Formula	System	Functional	Remark	Decadic logarithm of the reactive sticking coefficient at 300 °C in the absence of blocking by the layer
the reaction HCHO* → CH2* + O* on Ir(111) precovered with 1.9 (EtCp) per nm²	1.61 nm² cell	harmonic transition-state theory on optB88-vdW//rev-vdW-DF2	the same calculation in rev-vdW-DF2 missed its lab check on clean surfaces' barriers; any barrier to entering the layer is left out	-4.1
reaction Mo((CH3)3CN)2Cl2* → Mo((CH3)3CN)Cl2* + (CH3)3CN* on Mo(110) precovered with 5.7 CH3 per nm²	periodic surface cell of 1.75 square nanometres	harmonic transition-state theory on rev-vdW-DF2	this method missed its lab check on clean surfaces' barriers; the barrier may be too high, as the path starts above the reactants' lowest state; may be too fast, as any rise to the separated fragments isn't counted	0.0
dissociation of adsorbed H2O into adsorbed OH and H on PF3-precovered Ru(0001) (2.9 PF3 per nm²)	periodic surface cell of 1.02 square nanometres	harmonic transition-state theory on rev-vdW-DF2	this method missed its lab check on clean surfaces' barriers; any barrier to entering the layer is left out	-3.4